First-principles data

We ran r²SCAN+rVV10 on rock-salt LaS and found that its formation enthalpy is -2.47 eV per atom. As measured, LaS (Fm-3m) has a formation enthalpy of -109 kcal/mol (298 K).